r²SCAN on HSE06 geometries predicts that N on C's site next to P on C's site in 4H-SiC (P63mc) (4H polytype, charge +1, spin 1/2, on the hexagonal site of C and the hexagonal site of C, about C1 symmetry, nucleus: N with 4 Si at 1.88 to 1.90 Å, part of the defect, 1.88 Å from the atom with the most spin) (remark: sensitive to the k-mesh) has a C_Q(¹⁴N) of -0.76 MHz and an integrated spin magnetization in the atom's Voronoi volume of 0.056 electrons.
r²SCAN on HSE06 geometries gives a missing silicon atom (v_Si) in Si₂N₂O (Cmc2₁) (charge +1, spin 1/2, about C1 symmetry, nucleus: N with 3 Si at 1.72 to 1.74 Å, 2.48 Å from the atom with the most spin) (remark: the state is in doubt) a C_Q(¹⁴N) of -0.86 MHz and an integrated spin magnetization in the atom's Voronoi volume of 0.221 electrons.
r²SCAN on HSE06 geometries predicts that a missing boron atom paired with interstitial hydrogen (v_B–Hᵢ) in hexagonal BN (at the measured lattice, charge 0, spin 1, about C2v symmetry, nucleus: N with 1 H at 1.02 Å and 2 B at 1.42 Å, 2.76 Å from the atom with the most spin) has a C_Q(¹⁴N) of 1.86 MHz and an integrated spin magnetization in the atom's Voronoi volume of 0.063 electrons.
PBEsol on HSE06 geometries gives an iron atom occupying a silicon lattice site (Fe_Si) in beta-Si₃N₄ (charge -2, spin 2, about Cs symmetry, nucleus: N with 2 Si at 1.66 Å and 1 Fe at 1.97 Å, 1.97 Å from the atom with the most spin) (remark: the sign means little, as η is near 1) a C_Q(¹⁴N) of -1.41 MHz.
r²SCAN on HSE06 geometries predicts that interstitial Ga in wurtzite GaN (P63mc) (charge +2, spin 1/2, about C3v symmetry, nucleus: N with 5 Ga at 1.95 to 2.23 Å, 1.95 Å from the atom with the most spin, mean of 3 alike) has a C_Q(¹⁴N) of 0.71 MHz and an integrated spin magnetization in the atom's Voronoi volume of 0.070 electrons.
r²SCAN on HSE06 geometries gives a phosphorus atom occupying a nitrogen lattice site (P_N) in AlN (charge +1, spin 1/2, about C3v symmetry, nucleus: N with 4 Al at 1.85 to 1.91 Å, 3.11 Å from the atom with the most spin, mean of 3 alike) a C_Q(¹⁴N) of -0.23 MHz and an integrated spin magnetization in the atom's Voronoi volume of 0.070 electrons.
PBEsol on HSE06 geometries gives a nitrogen atom occupying an oxygen lattice site paired with a nitrogen atom occupying an oxygen lattice site (N_O–N_O) in monoclinic HfO₂ (charge +2, spin 1, on the O site with 3 Hf at a mean 2.08 Å and the O site with 3 Hf at a mean 2.08 Å, about C1 symmetry, nucleus: N with 1 N at 1.27 Å and 2 Hf at 2.22 to 2.26 Å, part of the defect and with the most spin) (remark: the sign means little, as η is near 1) a C_Q(¹⁴N) of 0.79 MHz.